r²SCAN gives Sc4RhAgGa2 in R-3m a states at the Fermi level of 0.55 per eV per atom.
r2SCAN + SOC gives cubic Cs2KIrF6 in Fm-3m, #225 a valence split off energy of 0.75 eV, a valence spin splitting of 0.00 meV, a valence spin splitting coefficient α of 0.00 eV Å, a conduction spin splitting of 0.00 meV and a conduction spin splitting coefficient α of 0.00 eV Å.